DFT results

Q: What does LAK give for ZrCo₅NiSi₆ (space group Cmm2, #35) (remark: doubtful: it includes the strain energy of another functional's geometry)?
A: The energy relative to the composition-weighted average of ZrCo₆Si₆ and ZrNi₆Si₆ in their P6/mmm forms is 15.84 meV/atom.